| compound | symmetry | theory | result |
|---|---|---|---|
| Ag2MnSiSe4 | Pmn21 | r²SCAN+rVV10 | me* (DOS) 0.24 m_0; effective density of states in the conduction band at 300 K 2.9e+18 cm^-3; ΔE to next CB (same spin) 0.45 eV; mh 1.0 m_0; hole density-of-states effective mass 2.1 m_0; effective valence band density of states (300 K) 7.5e+19 cm^-3 |
| trigonal CrHgIO₆ | P312 | DFT-r2SCAN | me* (DOS) 0.43 m_0; effective density of states in the conduction band at 300 K 7e+18 cm^-3; ΔE to next CB (same spin) 1.81 eV; mh 5.7 m_0; hole density-of-states effective mass 5.0 m_0; effective valence band density of states (300 K) 2.8e+20 cm^-3 |
| orthorhombic Na₃B₆O₁₀Br | Pnma | DFT-r2SCAN | me* (DOS) 0.53 m_0; effective density of states in the conduction band at 300 K 9.8e+18 cm^-3; energy separation to the next conduction band 0.73 eV; mh 37 m_0; hole density-of-states effective mass 18 m_0; effective valence band density of states (300 K) 1.8e+21 cm^-3 |
| double perovskite NbInBa₂O₆ | - | DFT-r2SCAN | me* (DOS) 6.3 m_0; effective density of states in the conduction band at 300 K 3.9e+20 cm^-3; energy separation to the next conduction band 0.15 eV; mh 2.1 m_0; hole density-of-states effective mass 7.1 m_0; effective valence band density of states (300 K) 4.8e+20 cm^-3 |
| Na2Ni(SO4)2·4H2O | P21/c | r²SCAN+U | me* (DOS) 24 m_0; effective density of states in the conduction band at 300 K 3e+21 cm^-3; ΔE to next CB (same spin) 0.00 eV; energy separation to the opposite-spin conduction band minimum 0.94 eV; mh 15 m_0; hole density-of-states effective mass 9.3 m_0 |
| NaFePO4 | Pnma | r²SCAN+U | me* (DOS) 9.5 m_0; effective density of states in the conduction band at 300 K 7.3e+20 cm^-3; ΔE to next CB (same spin) 0.13 eV; mh 29 m_0; hole density-of-states effective mass 23 m_0; effective valence band density of states (300 K) 2.8e+21 cm^-3 |
| triclinic ZrAg₂Se₃ | P1 | DFT-r2SCAN | me* (DOS) 1.9 m_0; effective density of states in the conduction band at 300 K 6.5e+19 cm^-3; energy separation to the next conduction band 0.25 eV; mh 1.0 m_0; hole density-of-states effective mass 2.3 m_0; effective valence band density of states (300 K) 8.6e+19 cm^-3 |
| tetragonal K₄PoSe | P4/mmm | r²SCAN+rVV10 | me* (DOS) 0.30 m_0; effective density of states in the conduction band at 300 K 4.2e+18 cm^-3; energy separation to the next conduction band 1.01 eV; mh 3.0 m_0; hole density-of-states effective mass 10 m_0; effective valence band density of states (300 K) 8.2e+20 cm^-3 |